Computed values

With r2SCAN meta-GGA, we obtain for a neutral Mo vacancy (V_{Mo}) (site 1 of 3) in Mo3N6TiZr2 [P312, no. 149] (vs. pure elements, 36 atoms/cell) a ΔE_f of 1.3 eV. With r2SCAN meta-GGA, we obtain for a neutral Mo vacancy (Vac_{Mo}) in F6MoV [R-3, no. 148] (32 atoms/cell) a net spin magnetic moment per cell of 14 μB and a largest atomic spin magnetic moment of 1.894 μB. With MS2, we obtain for ordered In0.25Al0.75P0.5Sb0.5 [C2, no. 5] (remark: doubtful: it includes the strain energy of another functional's geometry) a formation energy of -0.4 eV per atom. With DFT (PBEsol), we obtain for Cd2ZnHg3S3Se3 [Cm] a computed E_gap of 0.0 eV. With DFT (PBEsol), we obtain for a neutral Zr vacancy (V_{Zr}) (site 1 of 3) in N2Zr5 [P-1, no. 2] (supercell size: 28 atoms, chemical potential limit: N-rich) a ΔE_f of 2.2 eV. With r2SCAN+rVV10, we obtain for a Ni atom occupying a Hg lattice site (Ni_{Hg}) in zinc-blende mercury selenide (substituted fraction x = 1/16) a net spin magnetic moment per cell of 2.074 μB and a largest atomic spin magnetic moment of 1.233 μB. With r2SCAN meta-GGA, we obtain for the (11-20) surface of Ni5Pt3 [R3m, no. 160] (5.3 Å thin film) a density of states within about 0.2 eV of the Fermi energy of 0.779 states/eV per atom, a DOS spin polarization near E_F of -46.11 % and a largest atomic spin magnetic moment of 1.233 μB. Calculations on a neutral Cu interstitial in Pb7Bi4Se13 [P-1] (48-atom cell, from the pure elements) with HSE06 hybrid DFT (remark: doubtful: it includes the strain energy of another functional's geometry) yield a ΔE_f of 0.8 eV. Calculations on the (100) surface of Cu4YZn2 [I4/mmm, no. 139] (15.9 Å thin film) with N12 (remark: doubtful: it includes the strain energy of another functional's geometry) yield a γ_surf of 1.5 J/m^2. Calculations on Ge substituting for In (site 3 of 3) in In7Te10 [R32] (1 in 14) with DFT-LDA yield a computed energy gap between occupied and unoccupied states of 0.000 eV. Calculations on the (100) surface of LaPd6Te2 [I4mm, no. 107] (8.2 Å thin film) with HSE06 hybrid DFT yield a computed E_gap of 0.0 eV. With DFT (PBEsol), we obtain for the (110) surface of Zr2MoRh [Fm-3m] (4.6 Å film) (remark: doubtful: the average over energy may be far from the value at the Fermi level itself, and can even change the other way) a density of states within about 0.2 eV of the Fermi energy of 1.028 states/eV per atom. With HSEsol, we obtain for the (110) surface of ordered MgSe0.5Te0.5 [P4/mmm, no. 123] (8.6 Å thin film) a computed E_gap of 1.8 eV. Calculations on a (0001) film of VCo3 (about 14 Å thick, with Ru for the outermost Co) with HSE06 hybrid DFT yield a work function φ of 5.4 eV. Calculations on a (001) film of MgZrN2 (about 11 Å thick ({11-20} on the underlying hexagonal axes), with Cd for the outermost Mg) with HSEsol yield an E_vac − E_VBM of 4.4 eV. With HSE06 hybrid DFT, we obtain for CoNiPt2 [R-3m, no. 166] a computed E_gap of 0.0 eV. Calculations on the (110) surface of cadmium silicon phosphide chalcopyrite (10.0 Å thin film) with DFT (PBEsol) yield an E_vac − E_VBM of 5.5 eV. With r2SCAN meta-GGA, we obtain for ordered In0.5Ga0.5Cu [P4/mmm, no. 123] an average volume per atom of 15 A^3/atom. With HSE06 hybrid DFT, we obtain for a Li atom occupying a B lattice site (Li_{B}) in chalcopyrite BCuSe2 (substituted fraction x = 1/10) a computed largest gap near E_F of 2.452 eV and a computed energy gap between occupied and unoccupied states of 0.000 eV. Calculations on BaMg3 [P6_3/mmc, no. 194] with DFT (PBEsol) yield a formation energy of 0.0 eV per atom. With r2SCAN meta-GGA, we obtain for Au substituting for Zn in Cu2ZnGeSTe3 [Cm] (1 in 4) a density of states within about 0.4 eV of the Fermi energy of 0.249 states/eV per atom. Calculations on BrFN2Sr4 [C2/m, no. 12] with SevenNet-0+D3(BJ) (machine-learned potential) yield an average volume per atom of 21 A^3/atom. With PET-OMat-S (machine-learned potential), we obtain for BiNa3Sb2Sr3 [P-62m, no. 189] a lowest zone-center optical phonon frequency (negative if imaginary) of 54.66 1/cm. With r2SCAN meta-GGA, we obtain for the (010) surface of CSi5Sn2 [Cm, no. 8] (9.6 Å thin film) a density of states within about 0.2 eV of the Fermi energy of 0.211 states/eV per atom.